Computed values

## Hf6NO in R-3, at 6 gigapascals
r2SCAN results
V/N: 16.6 Å^3/atom

## RhKF6 in R-3
PBEsol+SOC results
density of electronic states g(E) within roughly 0.2 eV on either side of the Fermi level: 0.752 states/eV per atom
maximum spin magnetic moment on a single atom: 1.135 μB
maximum absolute local orbital moment: 0.205 μB

## VMo3S8 in P-6m2, at 3 gigapascals
r²SCAN+rVV10 results
total magnetic moment per atom: 0.08 μB per atom

## Pt3RhCoLa in Imma
PBEsol results
remark: not the ground state; doubtful: two programs disagree under PBEsol
maximum spin magnetic moment on a single atom: 1.248 μB

## Ru2CaBaO6 in Pmn21, at 7.5 gigapascals
r2SCAN results
remark: doubtful
maximum first-shell bond length around barium: 2.994 Å

## IrCr5 in P4/mmm
PBEsol results
remark: doubtful: the average over energy may be far from the value at the Fermi level itself, and can even change the other way
density of electronic states g(E) within roughly 0.2 eV on either side of the Fermi level: 1.016 states/eV per atom

## GaAu2PtSc4 in R-3m
HSE12s results
density of electronic states g(E) within roughly 0.2 eV on either side of the Fermi level: 0.493 states/eV per atom

## CdPbSn2Se4 in Cmmm
vdW-DF-cx results
remark: without LO-TO splitting
highest optical phonon frequency at Γ: 147 cm⁻¹

## AlInScAg in Pmmm, +1.5% [010] uniaxial strain, lateral dimensions fixed
rSCAN results
density of electronic states g(E) within roughly 0.2 eV on either side of the Fermi level: 0.509 states/eV per atom
average electron speed at the Fermi level: 6.383 10⁵ m/s

## ordered AlP0.875As0.125 in Fmm2
GFN1-xTB (tight binding) results
Voigt–Reuss–Hill shear modulus: 36.78 GPa
aggregate Young's modulus Y (VRH): 93.75 GPa
Poisson's ratio from the Hill-averaged bulk and shear moduli: 0.274
estimated Vickers hardness (empirical correlation): 5.554 GPa
polycrystalline longitudinal elastic wave velocity v_l: 6.941 km s⁻¹
transverse sound velocity v_t of the polycrystalline aggregate: 3.870 km s⁻¹

## Al3LaMg4 in P4/mmm
PET-OMat-S (machine-learned potential) results
C44: 35.80 GPa
Poisson's ratio from the Hill-averaged bulk and shear moduli: 0.234
polycrystalline longitudinal elastic wave velocity v_l: 5.658 km s⁻¹
transverse sound velocity v_t of the polycrystalline aggregate: 3.333 km s⁻¹
elastic-constant Debye temperature T_D: 381.0 K

## Al3Cu2Pt in P4/mmm
HSEsol results
density of electronic states g(E) within roughly 0.2 eV on either side of the Fermi level: 0.191 states/eV per atom